Simulation summary

Task: estimate the PBEsol (partly with r²SCAN force constants) + T-matrix and Boltzmann transport result for Al on In's site in zinc-blende InAs (space group F-43m) (neutral) (remark: the same calculation in r2SCAN missed its lab check; the host's gap nearly or wholly closes in this functional).
Answer: defect density required to reduce the lattice thermal conductivity by 10% at 300 K 3.1e+19 cm⁻³ and defect density required to reduce the lattice thermal conductivity by 50% at 300 K 5.2e+20 cm⁻³

Q: What does HSE06 (partly with r²SCAN force constants) + T-matrix and Boltzmann transport give for a substitutional As impurity at the B site in zinc-blende boron phosphide (zero net charge) (remark: the same calculation in r2SCAN missed its lab check; rough, as its electronic state depends on the k-points; the force constants are rough)?
A: The defect density required to reduce the lattice thermal conductivity by 10% at 300 K is 1.3e+18 cm⁻³ and the defect density required to reduce the lattice thermal conductivity by 50% at 300 K is 2.5e+19 cm⁻³.

Task: estimate the PBEsol (partly with r²SCAN force constants) + T-matrix and Boltzmann transport result for a substitutional F impurity at the O site in alpha-gallium oxide (charge state +1, free-carrier scattering neglected, directionally averaged) (remark: the same calculation in r2SCAN missed its lab check on dopants that give free carriers; the defect's scattering is probably a little low).
Answer: defect density required to reduce the lattice thermal conductivity by 10% at 300 K 3.8e+20 cm⁻³

Q: What does HSE06 (partly with r²SCAN force constants) + T-matrix and Boltzmann transport give for a substitutional S impurity at the N site in beta-silicon nitride (site: N 2c (3-fold axis), charge state: +1, w/o free-carrier scattering, directional avg.) (remark: the same calculation in r2SCAN missed its lab check on dopants that give free carriers; the defect's scattering is probably a little low; this method makes the pure crystal's conductivity far too high; a defect's relative effect may be much too large)?
A: The defect density required to reduce the lattice thermal conductivity by 10% at 300 K is 9.9e+18 cm⁻³ and the defect density required to reduce the lattice thermal conductivity by 50% at 300 K is 1.9e+20 cm⁻³.

Task: estimate the r²SCAN + T-matrix and Boltzmann transport result for a substitutional H impurity at the N site in cubic boron nitride (+1 charge state with 1 unpaired e⁻, excluding scattering by free carriers) (remark: this method missed its lab check on dopants that give free carriers; the defect's scattering is probably a little low; leaves out scattering by the defect's spin or reorientation).
Answer: defect density required to reduce the lattice thermal conductivity by 10% at 300 K 2.1e+18 cm⁻³ and defect density required to reduce the lattice thermal conductivity by 50% at 300 K 3.5e+19 cm⁻³

Task: estimate the r²SCAN + T-matrix and Boltzmann transport result for a substitutional In impurity at the Al site in alpha-alumina (space group R-3c) (uncharged defects, mean over crystal directions) (remark: this method missed its lab check).
Answer: defect density required to reduce the lattice thermal conductivity by 10% at 300 K 2.2e+19 cm⁻³ and defect density required to reduce the lattice thermal conductivity by 50% at 300 K 4.3e+20 cm⁻³

Task: estimate the r²SCAN + T-matrix and Boltzmann transport result for an Au substitutional in diamond (carbon) (charge state -1, 2 unpaired electrons, free-carrier scattering neglected) (remark: this method missed its lab check on dopants that give free carriers; leaves out scattering by the defect's spin or reorientation; rough, as its spin state depends on the k-points).
Answer: defect density required to reduce the lattice thermal conductivity by 10% at 300 K 3.1e+17 cm⁻³ and defect density required to reduce the lattice thermal conductivity by 50% at 300 K 8.9e+18 cm⁻³

Q: What does HSE06 (partly with r²SCAN force constants) + T-matrix and Boltzmann transport give for a substitutional Zr impurity at the C site in 3C-silicon carbide (space group F-43m) (charge state +2, Zr relaxed off-center, resembling an interstitial–vacancy pair, free-carrier scattering neglected) (remark: the same calculation in r2SCAN missed its lab check on dopants that give free carriers; the defect's scattering is probably a little low; may not be converged in the phonon mesh; from a small supercell, whose images affect the defect strongly)?
A: The defect density required to reduce the lattice thermal conductivity by 10% at 300 K is 1.2e+18 cm⁻³ and the defect density required to reduce the lattice thermal conductivity by 50% at 300 K is 2.4e+19 cm⁻³.